First-principles data

Q: What does DFT (PBEsol) give for Ru₅Co₃Al₈ (space group Pmmm) (applied [010]–[001] shear of +2.25%)?
A: The density of states within about 0.4 eV of the Fermi level is 0.613 states/eV per atom, the energy relative to the unstrained cell is 2.618 meV/atom and the shear stress is 3.007 GPa.